Calculated properties

Crystal, Space group, Case, Theory, Result
Rb2MgH4, I4/mmm, -, GGA-PBEsol, heat of formation -0.27 eV atom⁻¹
ordered Ta₀.₅Nb₀.₅Co₂, "P3̄m1, no. 164", P3̄m1 atomic arrangement with 62% mixed pairs, HSE12s, calculated band gap Eg 0.00 eV
InAl2GaSb3As, Pm, +1% biaxial strain in the (001) plane, r²SCAN, length of lattice vector a 7.200 angstrom; lattice parameter b 4.379 angstrom; c-axis lattice parameter 7.467 angstrom; theoretical density 4.787 g/cm3; mean nearest-neighbour distance 2.616 angstrom; minimum first-shell coordination distance d_min of Ga 2.604 angstrom
Y₂MnZrS₆, "R3, no. 146", -0.8% (101̄0) biaxial strain, HSE, net magnetic moment μ 0.50 μB per atom
Pb₂Sn₃HgTe₆, "C2/m, no. 12", -0.8% [010] uniaxial strain, GGA-PBEsol, cell volume per atom 31.1 Å^3/atom
VPt₂S₆, "P3̄m1, no. 164", under 2 GPa pressure, OFR2, calculated band gap Eg 0.00 eV
Ti₅Cu₃Co₂, "P3m1, no. 156", -, r²SCAN, DOS near EF (about ±0.2 eV) 0.798 states/eV per atom; spin polarisation in the vicinity of the Fermi level -13.41 %; largest local magnetic moment (spin contribution) 1.646 μB
V₄CoNi₃Si₄, "Pmm2, no. 25", under 8 GPa pressure, GGA-PBEsol, cell volume per atom 12.7 Å^3/atom
TiNbGaC, "P6̄m2, no. 187", -, GGA-PBEsol, DOS near EF (about ±0.2 eV) 0.309 states/eV per atom; arithmetic mean of the Voigt and Reuss shear moduli 114.2 GPa; aggregate Young's modulus Y (VRH) 281.4 GPa; elastic stiffness coefficient c11 323.3 GPa; elastic stiffness coefficient c12 107.2 GPa; elastic stiffness coefficient c13 106.8 GPa
Ca₂AgPd₃Al₄, "P4̄m2, no. 115", -, PET-OMAD-S (machine-learned potential), cell volume per atom 18.9 Å^3/atom
SnGe₂SSe₅, "Cm, no. 8", -, HSE06+D3, cell volume per atom 23.9 Å^3/atom
Ti₃Si₅C₈, "P3m1, no. 156", -, r²SCAN, heat of formation -0.26 eV atom⁻¹